Within r2SCAN meta-GGA, Al substituting for Si adjacent to B substituting for C (AlSi–BC) in zinc-blende carborundum is found to have a binding energy for Al_Si′ + B_C^× ⇌ (Al_Si-B_C)′ (energy released on pairing) of 0.23 eV and a binding energy for Al_Si′ + B_C′ ⇌ (Al_Si-B_C)′′ (energy released on pairing) of -1.04 eV.

Within r2SCAN meta-GGA, hexagonal Zn5La(10-11) surface (space group P6/mmm) (a half-occupied layer of Zn termination above Zn and LaZn2) is found to have an E_vac − EF of 4.04 eV.

monoclinic C14H16CdN2O6S(100) surface (space group C2/c) (2 H termination above C2H, H and H, from the bulk band edges) was studied in r2SCAN+rVV10, where its ionization energy equals 5.34 eV.

A random solid solution of Mg0.5Zn0.5WO4 (space group P2/c) was studied in HSE06 hybrid DFT, where its Ec(k ≈ (0.26, 0.36, −0.25)) − E_VBM equals 4.86 eV, its energy gap to the conduction band edge at the Γ point equals 4.97 eV and its Ec(k ≈ (0.4, 0.29, 0.11)) − E_VBM equals 4.99 eV.

Within r2SCAN meta-GGA, orthorhombic La6Si7Br3(001) surface (space group Pmmn) (Br termination above 2 Br, 2 La and Si) is found to have a half the trace of the surface stress tensor (tensile positive) of -0.1 N/m.

The (131) surface of MnNi5 (space group Cmmm) (ending in MnNi5 over MnNi5) was studied in r2SCAN meta-GGA, where its Ni surface-atom displacement along the outward normal, referenced to the slab center equals -0.05 angstrom and its Mn surface-atom displacement along the outward normal, referenced to the slab center equals 0.10 angstrom.

Diffusion of interstitial O in infinite-layer CuSrO2 (path: the easiest that leads in all three directions) was studied in r2SCAN on a learned potential's paths, where its migration energy for three-dimensional diffusion equals 1.41 eV.

rhombohedral CH3O3PPb(11-20) surface (space group R-3) (H termination above a half-occupied layer of H and C) was studied in r2SCAN+rVV10, where its half the trace of the surface stress tensor (tensile positive) equals 0.1 N/m.

Within PBE0, F on O's site next to Sr on Hf's site in monoclinic HfO2 (space group P21/c) (remark: at or just beyond a band edge in HSE06) is found to have a (−/2−) charge transition level above the VBM of 6.16 eV and a (−/2−) charge transition level below the CBM of 0.29 eV.

Within r2SCAN meta-GGA, tetragonal Zn2BaSi2(001) surface (space group I4/mmm) (a half-occupied layer of Ba termination above Si) is found to have an E_vac − EF of 2.28 eV.

A neutral Zn vacancy defect (VZn) in tetragonal ordered Cd0.5Zn0.5Se (space group I-42d) (under zinc-rich conditions) was studied in r2SCAN+rVV10, where its energy of formation equals 3.76 eV.

orthorhombic Zn4CdTe4Se(100) surface (space group Imm2) (Zn4CdTe4Se termination above Zn4CdTe4Se, from the bulk band edges) was studied in r2SCAN+rVV10, where its CBM depth below vacuum equals 3.90 eV.